compound  space group  case  method  remark  electron effective mass m* [m0]  experiment
Hf2SnGeO8  Immm  ε_biax = -1.6% in the (001) plane  r2SCAN+rVV10  -  0.39  -
18R-ZnS  R3m  uniaxial strain ∥ [0001]: +0.5%  WC  -  0.17  unstrained ZnS (phase not stated): electron mass 0.28 m_e (at Γ)
InGa4P5  Imm2  uniaxial strain ∥ [100]: +4.5%  DFT (PBE)  -  0.08  -
CsPbBr2Cl  P4/mmm  (100) plane strained biaxially by +1.6%, remaining dimensions unchanged  r2SCAN meta-GGA  -  0.25  -
NaReO4  I41/a  on the lattice of AgReO4  r2SCAN meta-GGA  -  3.02  -
InGa2Al2N5  R3m  +1.5% uniaxial strain along [1-100]  DFT (PBEsol)  -  0.18  -
WMoTeSe3  P1  uniaxial strain ∥ [001]: +2%  GLLB-SC  -  0.84  -
K3S2O  P3  ε_biax = -1.6% in the (0001) plane  DFT (PBE)  -  0.49  -
SnSi4C5  Imm2  -  GFN1-xTB (tight binding)  doubtful  0.43  -
AlIn2GaAs4  P-42m  -  rSCAN  -  0.05  -
PbCd6HgSe8  Pm  ε_biax = +0.5% in the (001) plane  DFT (PBEsol)  doubtful: the gap is so narrow that the bands may be inverted  0.14  -
B2 CsBr  -  at a pressure of 2 GPa  PBEsol+D3  -  0.48  -
Cd5MgS5Se  P31m  -  rSCAN  -  0.17  -
KAlSiO4  P31c  -2% biaxial strain in the (0001) plane  DFT (PBEsol)  -  0.48  -
Al4PAs3  P3m1  -  r2SCAN meta-GGA  -  0.36  -
BaSrHf2O6  Amm2  -  DFT (PBE)  -  0.58  -
Si2CO6  C222  -  DFT (PBE)  -  0.54  -
Mg3H4O5  P-3m1  uniaxial strain ∥ [1-100]: +1%  r2SCAN+rVV10  -  0.45  -
Ba2ZrTiO6  P4/mmm  uniaxial strain ∥ [001]: +1%  r2SCAN meta-GGA  -  0.68  -
WMo3S3Se5  P3m1  [0001], [1-100] shear strain component = +1.5%  r2SCAN meta-GGA  -  0.60  -
Ga3PO7  R3m  ε_biax = +3% in the (0001) plane  DFT (PBE)  -  0.31  -
BaSrTi2O6  Cm  -  DFT (PBEsol)  -  0.77  -
LiBiBr4  -  two-dimensional structure, -0.5% in-plane biaxial strain  GLLB-SC  -  0.42  -
SnSi5  Imm2  -  DFT-LDA  -  0.26  -
SnSi4Ge5  I-4  +1% uniaxial strain along [001], other dimensions held  GFN1-xTB (tight binding)  doubtful  0.29  -
CdMnZnS3  Imm2  -  DFT-LDA  not the ground state  3.37  -
Ga4P3As  Cm  uniaxial strain ∥ [010]: +3%  DFT (PBEsol)  -  0.08  -
MgCd2S3  Imm2  -  PBEsol+D3(BJ)  -  0.17  -
NaBS2  P2_1/c  -  DFT (PBEsol)  doubtful  0.98  -
GeHfO4  P321  -  LAK  -  0.56  -
10H-SiC  P3m1  +1.2% uniaxial strain along [1-100]  r2SCAN meta-GGA  -  0.47  unstrained SiC (phase not stated): electron mass 0.6 m_e
Zn4GeSiO8  I-4  uniaxial strain ∥ [110]: +2%  r2SCAN meta-GGA  -  0.32  -